Computed values

C-site Cl (Cl_C) (next to 6 Hf) in Hf3TaC4 (R-3m) (1 in 16) was studied in SCAN (remark: doubtful: it includes the strain energy of another functional's geometry), where its substitution energy equals 1.59 eV.

O-site P (P_O) in SrHfCO (R3m) (1 in 7) was studied in DFT-LDA (remark: doubtful: it includes the strain energy of another functional's geometry), where its substitution energy equals 5.60 eV.

Within r2SCAN meta-GGA, Ga substituting for Zn in Zn2Al5 (C2/m) (under +1.5% of biaxial strain in the (001) plane ({311} on the underlying cubic axes), 1 in 10) (remark: doubtful: it includes the strain energy of another functional's geometry) is found to have a substitution energy of 0.00 eV.

Within r²SCAN+rVV10, Mo-site vanadium (site 1 of 3) in ordered W0.25Mo0.75Se0.5Te1.5 (P3m1) (1 in 9) is found to have a substitution energy of -0.20 eV.

In-site As (As_In) (site 2 of 2) in ordered In0.5Ga0.25Al0.25N (I-4) (1 in 8) was studied in DFT (PBEsol), where its substitution energy equals 2.40 eV.

Within SevenNet-l3i5 (machine-learned potential), N-site C (C_N) (site 3 of 5) in ordered Sc0.75In0.25N (Pmmm) (1 in 16) is found to have a substitution energy of 2.24 eV.

Nb substituting for Ti in Ti2SeS (Imm2) (1 in 16) was studied in DFT (PBE), where its substitution energy equals 0.93 eV.

Within vdW-DF, Nb-site Zr (Zr_Nb) in BaNbS3 (P63/mmc) (1 in 6) (remark: doubtful: it includes the strain energy of another functional's geometry) is found to have a substitution energy of -1.88 eV.